First-principles data

We ran ωB97M-V/C-PCM//B3LYP-D4 on the BF₂-OSi(OH)₃ + H₃O⁺ acid hydrolysis reaction in water (B-O cleavage, borosilicate glass cluster model) (explicit solvation by 3 further H2O, 1 mol dm⁻³ etchant, by an associative mechanism) (remark: this method missed its lab check; in ωB97M-V/SMD it lies below a neighboring minimum, so is no barrier from that side; probably too high, as the hydronium must stay beside the bond) and found that its relative Gibbs energy of TS2 (hydrogen transfer, 25 °C, separated reactants as zero) is 23.3 kJ/mol.
When a Zn atom (bonded to 4 O and 1 H; to 4 O without the defect; 1.65 Å from the defect) at an O vacancy holding two H (charge 0; as two H on metals; the missing O was bonded to 1 Ga and 2 Zn; nearest metals Zn at 1.5 Å, Zn at 2.7 Å, Zn at 2.8 Å, Zn at 3.5 Å and Ga at 3.5 Å) in amorphous-phase InGaZnO₄ is calculated with HSE06 on r2SCAN geometries (remark: such values missed their lab check; a learned potential made the glass; the structure isn't a minimum in HSE06; includes a lasting rearrangement of the glass; the sign means little, as η is near 1), the ⁶⁷Zn quadrupole coupling C_Q (eQV_zz/h) is -16.5 MHz.
When an O atom (neighbours Ga at 1.81 Å (which has 4 O), Ga at 1.92 Å (5 O), In at 2.19 Å (6 O); 1.67 Å from the defect) at an O vacancy (charge +2; the missing O was bonded to 3 Ga; nearest metals Ga at 2.0 Å, Ga at 2.1 Å, Ga at 2.2 Å, Zn at 2.7 Å and Zn at 3.1 Å) in amorphous indium gallium zinc oxide with an atomic ratio of In:Ga:Zn = 1:2:1 is calculated with r2SCAN with half a core hole (remark: such values missed their lab check; a learned potential made the glass), the defect-induced shift of the same atom's O K-edge onset is 0.65 eV and the O K-edge XANES centroid shift (same atom, with defect minus without) is -0.10 eV.
We ran harmonic transition-state theory on rev-vdW-DF2 on the reaction CoCp(CO)2* → Co(cyclo[CCHCHCHCH])(CO)2* + H* on Si-terminated CoSi2(111) (remark: this method missed its lab check on barriers) and found that its base-10 logarithm of the forward reaction rate constant in s⁻¹ at 200 °C is 5.6, its base-10 logarithm of the forward reaction rate constant in s⁻¹ at 300 °C is 6.8, its base-10 logarithm of the forward reaction rate constant in s⁻¹ at 400 °C is 7.7, its log10 of the reverse reaction rate per site in s⁻¹ at unit coverages and 300 °C is 5.7 and its log10 of the reaction probability per gas-surface collision at 300 °C is -0.6.
We ran r2SCAN+rVV10 on monoclinic (P21/c) HfO2 with uncompensated vacancies on 1.56% of the O sites (clamped to the polar phase's (111) plane at 0% biaxial strain, in its own lowest orientation, Hf32O63 cell) (remark: not checked against measurements; the monoclinic phase is strongly distorted) and found that its mean strain-clamped static permittivity, electronic plus ionic is 23.7, its ε_zz(0) at fixed strain, z along the film normal, long axis ≈55° and twofold axis ≈55° from z, z within its acute angle is 19.7, its ⟨ε_∞⟩ is 4.70, its smallest principal value of ε_r^S (static) is 15.0, its ε_2^S (static, ε_1^S ≤ ε_2^S ≤ ε_3^S, principal values) is 21.8 and its highest principal static k value at fixed strain is 34.3.
When N(CH₃)₃/Mo(110) (1.12 nm² surface supercell) is calculated with rev-vdW-DF2, the WF at 0.9 per nm² is 3.87 eV, the average Bader charge per adsorbate at a coverage of 0.9 nm⁻² is -0.03 e, the WF at 1.8 per nm² is 3.24 eV, the average Bader charge per adsorbate at a coverage of 1.8 nm⁻² is -0.06 e, the WF at 2.7 per nm² is 2.71 eV and the average Bader charge per adsorbate at a coverage of 2.7 nm⁻² is -0.10 e.
When a palladium atom occupying a silicon lattice site in 4H-SiC (at a hexagonal (h) Si lattice site, total spin moment 1 μB in the +1 charge state and 2 μB in the 0 charge state) is calculated with hybrid DFT (HSE06), the E(+1/0) - E_VBM is 0.94 eV and the E_CBM - E(+1/0) is 2.20 eV.
We ran transition-state theory on HSE06-D3(BJ)//r2SCAN+rVV10 on the reaction [C6H6N]* + MoCl5 → Cl* + [C6H6N]MoCl4 at a full inhibitor layer of aniline (bound by aniline + OH* → C6H6N* + H2O; 4.2 per nm²), less one molecule per cell, on Cu₂O(100) with 5.6 bridging OH per 100 Å² (model for the native oxide on copper) (supercell area 1.43 nm², p_gas = 10 Pa) (remark: not checked against measurements; a structure isn't fully relaxed; from a constrained structure, not a true saddle; its electronic state is in doubt; the adsorbed precursor is ionized, so this holds only at about one per cell; with estimated vibrations) and found that its log10 of the forward rate constant from the adsorbed state (s⁻¹) at 400 °C is -1.9.
We ran ωB97M-V//ωB97X-D3(BJ) on the gas-phase dissociation TaCl4(NEt2)⁻ → TaCl4 + NEt2⁻ (remark: not checked against measurements) and found that its dissociation energy at 0 K is 4.66 eV.
We ran RPBE//rev-vdW-DF2 on an adlayer of atomic I on Si/Ti-terminated Ti5Si3(0001) (1.44 nm² cell) (remark: not checked against measurements; its magnetic state may differ from rev-vdW-DF2's) and found that its E_f per adsorbate at 2.1 nm⁻² (average, referenced to I2(g)) is -2.39 eV, its E_f per adsorbate at 4.2 nm⁻² (average, referenced to I2(g)) is -1.57 eV, its E_f per adsorbate at 6.3 nm⁻² (average, referenced to I2(g)) is -1.20 eV, its E_f per adsorbate at 7.6 nm⁻² (average, referenced to I2(g)) is -0.84 eV and its E_f per adsorbate at 9.0 nm⁻² (average, referenced to I2(g)) is -0.55 eV.
We ran DFT-LDA on a periodic (111) heterostructure of alternating SrTiO₃ and BaTiO₃ perovskite layers (stress-free R3m phase, 1/3 cation-plane repeat, referred to the pseudocubic cell with a ≤ b ≤ c) (remark: the same calculation in r2SCAN+rVV10 missed its lab check; the cell is polar, so this may be a frozen ferroelectric's response; omits the quantum motion that keeps real SrTiO3 non-polar) and found that its soft-mode frequency ω_s in the a direction is 88 cm⁻¹, its frequency of the b-polarised soft phonon is 89 cm⁻¹, its soft TO mode frequency for E ∥ c is 89 cm⁻¹, its a-axis soft-mode contribution normalized to the a-axis ionic dielectric constant is 0.32, its soft-mode fraction of the ionic dielectric constant along b is 0.19 and its proportion of the ionic dielectric response along c arising from the soft phonon is 0.19.
When the B-O bond-breaking reaction in wet etching of borosilicate glass (modeled as a B(OH)₂-OSi(OH)₃ cluster) by aqueous NH₃ (explicit solvation by 3 further H2O, 1 mol dm⁻³ etchant, by an associative mechanism) is calculated with r2SCAN-D4/SMD//B3LYP-D4 (remark: this method missed its lab check), the reactant-complex free energy at 25 °C, referenced to the free reactants is 10.2 kJ/mol, the first transition-state free energy referenced to the reactants at infinite separation (boron–nitrogen bond formation, 25 °C) is 37.2 kJ/mol, the free-energy difference at 25 °C (first intermediate, an adduct, minus separated reactants) is 1.6 kJ/mol, the G_rel of the 2nd TS (3 H transfers, T = 25 °C, zero at isolated reactants) is 70.5 kJ/mol, the relative free energy at 25 °C of the adduct formed as the second intermediate, with the sum of the isolated reactants set to zero is 74.4 kJ/mol and the free energy of the third transition state (B-O bond breaking) with respect to the isolated reactants at 25 °C is 88.4 kJ/mol.
We ran ωB97X-D3(BJ) on the gas-phase formation of Ta(C₂H₅)Cl₄ and Al(C₂H₅)₂Cl from TaCl₅ and Al(C₂H₅)₃ via ligand exchange and found that its length of the reacting Ta–Cl bond in the first reactant is 2.27 Å, its Mayer bond order (MBO) of the reactive Ta–Cl bond in the first reactant is 1.22, its Hirshfeld partial charge on the Ta atom of the first reactant is 0.61 e, its r(Al-C) for the reacting bond of reactant 2 is 1.96 Å, its Al-C Mayer BO (reacting bond, reactant 2) is 1.03 and its aluminum partial charge in reactant 2 (Hirshfeld scheme) is 0.57 e.
When the gas-phase dissociation Ru(MeCp)(dmpd)⁺ → Ru(dmpd) + MeCp⁺ (dmpd: 2,4-dimethylpentadienyl) is calculated with ωB97M-V//ωB97X-D3(BJ) (remark: not checked against measurements; a ground state's spin is unsure), the dissociation energy at 0 K is 6.80 eV.
When P substituting for Mo at the coincidence interface of tetragonal MoSi2(110) with Ti-terminated TiN(111) (one solute atom per 0.71 nm², matched at 4:9 surface cells, rotated by 0.1°, TiN strained by 0.9% and 0.6%) is calculated with DFT (r2SCAN) (remark: this method missed its lab check; an idealized interface, with no sites tried inside the TiN; the conductor would break within itself first), the ΔW_sep per solute atom (Rice-Wang), solute on the MoSi₂ fracture surface, negative for embrittlement is -0.50 eV and the segregation-induced change in W_sep per unit area (solute staying on the MoSi₂ fracture surface) is -0.11 J m-2.
When the reaction NbH3Cp2(g) + 4 SiH3N(CH3)2(g) → NbSi2(s) + 2 cyclo[CH(SiH3)CHCHCHCH](g) + 4 CH3NCH2(g) + 13/2 H2(g) is calculated with CCSD(T) with measured sublimation enthalpies and rev-vdW-DF2's formation energy of the solid, the ΔH_r at 298 K is 4.39 eV.
When an In atom (neighbours O at 2.10, 2.15, 2.19, 2.30, 2.36 and 2.38 Å; nearest metal Zn at 3.07 Å; 2.57 Å from the defect) at interstitial H (charge +1; as a hydroxyl; nearest metals Zn at 2.5 Å, In at 2.6 Å, In at 2.7 Å, In at 3.1 Å and Ga at 3.2 Å) in amorphous indium gallium zinc oxide with an atomic ratio of In:Ga:Zn = 5:1:6 is calculated with DFT (r2SCAN) (remark: such values missed their lab check, which had only other elements; a learned potential made the glass), the ¹¹⁵In NMR quadrupolar coupling parameter C_Q is 180 MHz and the η (EFG) is 0.70.
We ran hybrid DFT (HSE06) on a complex of a germanium substitutional and a zinc substitutional in Si (charge -1, spin 1/2, about Cs symmetry, nucleus: Ge with 3 Si at 2.38 to 2.39 Å and 1 Zn at 2.55 Å, part of the defect and with the most spin) (remark: sensitive to the k-mesh) and found that its net unpaired spin inside the atomic Voronoi polyhedron is 0.316 electrons, its s-projected spin magnetization within the atom's PAW sphere is 0.020 electrons, its atomic p spin population ρ_p (PAW sphere) is 0.176 electrons and its d-projected spin magnetization within the atom's PAW sphere is 0.001 electrons.
We ran r2SCAN+rVV10 on tetrakis(dimethylamido)hafnium adsorbed on a full inhibitor layer of trimethoxy(propyl)silane (bound by Si(nPr)(OMe)3 → SiC5H13O2* + CH3O*; 1.7 per nm²), less one molecule per cell, on bare TiN(100) (1.78 nm² cell) (remark: its electronic state is in doubt) and found that its closest H···Ti contact, H of the molecule to Ti of the surface is 2.24 Å, its h(Hf) of the precursor above the uppermost heavy atom of the unperturbed layer is 1.0 Å and its net molecular charge in the adsorbed state (Bader partitioning) is -0.03 e.
When a silicon interstitial defect in WO₃ in P2₁/c (Δμ_i = 0 for all elements, relative to the elemental phases) is calculated with rev-vdW-DF2 with HSE06 band edges (remark: a lower state may be missing; not checked against measurements), the defect formation energy at mid-gap is -6.52 eV and the preferred defect charge q with the electron chemical potential at mid-gap is 4 e.
We ran ωB97M-V//ωB97X-D3(BJ) on the gas-phase dissociation TaF4(NHMe)⁻ → TaF3(NHMe)⁻ + F (remark: not checked against measurements) and found that its dissociation energy at 0 K is 5.58 eV.
When a Zn atom (with a share of the trapped electrons; neighbours O at 1.92, 1.96 and 2.02 Å; nearest metal In at 2.67 Å; 1.98 Å from the defect) at an O vacancy (charge 0; the missing O was bonded to 2 In and 2 Zn; nearest metals In at 2.0 Å, Zn at 2.0 Å, Zn at 2.1 Å, In at 2.4 Å and Zn at 3.4 Å) in a-In-Zn-O (cation ratio In:Zn = 1:2) is calculated with DFT (r2SCAN) (remark: not checked against measurements; a learned potential made the glass; it may ionize in a larger cell; with the core hole its sign may differ), the initial-state ΔBE(Zn 1s) vs. the Zn mean in the defect-free film is 0.95 eV and the Zn 1s binding energy shift in the initial-state approximation, relative to the same atom without the defect is 0.67 eV.
We ran r2SCAN+rVV10 on the band of the bend of OH bonded to Si (mixed with the Si-O stretch of OH bonded to Si; motion of the slab's own bonds; one mode per cell) at the reacting site after the step O-H* + (O)2HfCl2* → (O)3HfCl* + HCl (earlier: HfCl4 binds at O-H and loses Cl as HCl, then the grafted group loses Cl as HCl to another O-H) on amorphous SiO₂ with 4.1 OH/nm² (1.5 nm² supercell) (remark: one small patch, and a learned potential made the glass; the product may have lower forms; less sure, as it couples to atoms that were held) and found that its portion of the band attributable to the stated motion is 61 %.
When Cu at the Σ9 (221)[1-10] symmetric tilt grain boundary in fcc Al (one solute atom per 0.96 nm²) is calculated with DFT (PBEsol) (remark: only its sign in r2SCAN was checked against measurements), the Rice-Wang embrittlement energy per solute atom, signed negative for embrittlers and positive for cohesion enhancers, solute not redistributed after cleavage is 0.58 eV.